Computed values

crystal  system  method  result
second transition state in the aqueous cleavage of the Si-Ge bond of SiH(GeH3)(OH)-GeH3 (a cluster model of SiGe) by F⁻ with NH4⁺  3 further explicit waters, etchant at 1 mol/L, its parts already together, associative path; at this point: Si-Ge breaks  B3LYP-D4/C-PCM  internuclear distance of the scissile Si–Ge bond to the leaving group 3.501 Å; magnitude of the imaginary frequency ν‡ 67 cm⁻¹
first transition state in the aqueous oxidation of the Si-Ge bond of SiH(OH)2-GeH3 (a cluster model of SiGe) by H2O2 with HF  3 further explicit waters, etchant at 1 mol/L, its parts already together, multistep oxidation; at this point: Si-O forms and H transfer  B3LYP-D4/C-PCM  internuclear distance of the scissile Si–Ge bond to the leaving group 2.388 Å; magnitude of the imaginary frequency ν‡ 135 cm⁻¹; d(Si–O) of the forming bond 2.068 Å; angle between the forming bond and the leaving-group bond 90 degrees